When interstitial hydrogen near the interface between amorphous Al2O3 and the underlying amorphous InGa3Zn2O8 (depth of 5.5 Å in amorphous InGa3Zn2O8 from interface 2, 1 O neighbor(s) in charge state +1, 2 Ga neighbor(s) in charge state -1) is calculated with HISS (remark: one site in one model; shallow levels aren't counted), the stable charge state q for any E_F in the a-InGa3Zn2O8 gap is 1 e.

We ran TASK on V_O defect in the interface region of a-HfO2 on a-InGa3Zn2O8 (d = 2.0 Å from interface 2 into a-HfO2, local coordination 3 × Hf) (remark: one site in one model; shallow levels aren't counted; a lower structure may be missing) and found that its stable charge state q for any E_F in the a-InGa3Zn2O8 gap is 2 e.